Calculated properties

Calculations on HfWO<sub>5</sub> (hafnium tungsten oxide) in I4mm, no. 107 with HSE06@PBE yield a calculated smallest direct gap of 3.279 eV.
As measured, RbCl (NaCl type, Fm-3m) at ambient pressure has a band gap of 8.2 eV. Calculations on rock-salt rubidium chloride (at 0.5 gigapascals) with GW (G0W0 from PBE) yield a calculated smallest direct gap of 7.900 eV.